Simulation summary

According to DFT-r2SCAN, the (110) surface of Cu2HgGeS2Se2 in Fmm2 (11.2 Å film) has a workfunction of 5.51 eV.

At the DFT-r2SCAN level, a tungsten-on-niobium substitution in NbMoRu<sub>6</sub> in P4/mmm, tetragonal (1 in every 4 substituted) shows an energy of substitution of 0.54 eV.

At the DFT-PBEsol level, Y<sub>2</sub>Pt<sub>8</sub>P in Cm, monoclinic shows a near-Fermi-level density of states (DOS, window half-width ≈ 0.4 eV) of 0.447 states/eV per atom.

At the DFT (LDA) level, a (100) slab of Nb<sub>2</sub>Co<sub>2</sub>In in P4/mbm, tetragonal (14.0 Å slab) (remark: doubtful: it includes the strain energy of another functional's geometry) shows a surface formation energy of 2.44 J/m2.

According to BEEF-vdW, a copper-on-nickel substitution in ZrNiBi in F-43m, cubic (1 in every 8 substituted) has an energy of substitution of 1.28 eV.

At the TASK level, Sr<sub>8</sub>In<sub>2</sub>P in P-1, triclinic shows a near-Fermi-level density of states (DOS, window half-width ≈ 0.4 eV) of 0.626 states/eV per atom.

At the DFT-r2SCAN level, Lu<sub>8</sub>O<sub>8</sub>H<sub>7</sub>F in R3m, rhombohedral shows a ΔH<sub>f</sub> of -2.66 eV per atom.

According to r2SCAN+rVV10, a (110) slab of β-Ni<sub>2</sub>P<sub>2</sub>O<sub>7</sub> (9.9 Å slab) (remark: not the ground state) has an E<sub>vac</sub> − E<sub>CBM</sub> of 5.04 eV.